Computed values

CaV2O6 (space group C2/m), Nb substituting for V, 1 in 6
functional: PBEsol
substitutional energy: -0.74 eV

VSnS2Se2 (space group P-3m1, no. 164)
functional: HSE06
maximum local spin moment: 1.387 Bohr magnetons

InVSe2 (space group P-6m2, no. 187)
functional: r2SCAN
atomic volume: 21.8 Å3/atom

NiN2S2 (space group C2/m, no. 12), neutral N vacancy, 35-atom cell
functional: r2SCAN+rVV10
avg. 1NN radial relaxation around the defect (+ outward, − inward): 0.468 Å
maximum displacement of a host atom from its unrelaxed position: 2.088 Å

NbV5Mo2 (space group I4/mmm, no. 139), neutral vanadium vacancy (next to 8 V), 32-atom cell, from the pure elements
functional: PBEsol
defect formation enthalpy ΔH_f: 3.06 eV

ScNi2Sb (space group P6_3/mmc, no. 194), (10-10) surface plane, 3.6 Å film
functional: SevenNet-l3i5 (machine-learned potential)
surface energy per unit area: 1.72 J/m^2

MoVPt2Se8 (space group P2), sheet, 2 layers
functional: HSE06
ionisation energy: 5.44 eV

LuAgTe2 (space group P-42_1m, no. 113), (100) surface plane, 10.3 Å film
functional: PBEsol
ionisation energy: 5.16 eV

LiVTiSe4 (space group Cm, no. 8), (010) surface plane, 6.9 Å film
functional: HSE06
EA: 4.66 eV

monoclinic zinc molybdate, O-site Ge (2-fold site), 12.5% Ge
functional: r2SCAN
total spin moment per cell: 2 Bohr magnetons

ordered SrMg0.25Zn0.75 (space group Pmm2, no. 25)
functional: WC
D(E) averaged from about 0.4 eV below to about 0.4 eV above E_F: 0.874 states/eV per atom

MnFe7 (space group I4/mmm), (100) surface, 7.9 Å film
functional: HSE06
remark: doubtful: it includes the strain energy of another functional's geometry
surface energy per unit area: 2.02 J/m^2

Sc4Pd5Ag (space group P4/mmm), (110) surface, 9.3 Å film
functional: PBEsol
remark: doubtful
D(E) averaged from about 0.2 eV below to about 0.2 eV above E_F: 0.538 states/eV per atom

MoPtNi2 (space group I-4m2, no. 119), (100) surface plane, 3.6 Å film
functional: PBEsol
work function: 5.18 eV

NiF3 (space group R-3), (11-20) surface, 4.8 Å film
functional: vdW-DF
EA: 8.10 eV

YScPt2 (space group Fm-3m, no. 225)
functional: r2SCAN+SOC
D(E) averaged from about 0.2 eV below to about 0.2 eV above E_F: 0.537 states/eV per atom
average electron speed at the Fermi level: 7.066 10⁵ m/s